Calculated properties

Compound & Case & Method & Remark & Result \\
\hline
α-cristobalite SiO2(101) with a surface fluorine density of 4.9 nm⁻² & etch step (*O)2SiF2 + ClF3(g) → (*O)SiF3 + *OClF2 (ClF3 breaking the Si-O back bond; once the site has reacted with 1 HF), computational cell spanning 1.63 nm² in the surface plane & RPBE//r2SCAN+rVV10 & r2SCAN+rVV10 missed its lab check on barriers; a lower path may exist; other bonds change too & reverse barrier 0.85 eV \\
otherwise H-terminated Si(001)-(2×1) with rebonded SB steps & reaction PH2* + H* → PH* + H2(g) (elimination from an adsorbed fragment; the group's H leaves with the other site's H) at two neighbouring rebonded atoms at a step's foot (Si-PH2 and Si-H), cell cross-section 4.73 nm² parallel to the surface & rev-vdW-DF2//r2SCAN+rVV10 & not checked against measurements; its electronic state is in doubt; the path's product lies well above the lowest; the saddle may be that of another motion & reverse barrier (from the adsorbed products) 0.03 eV \\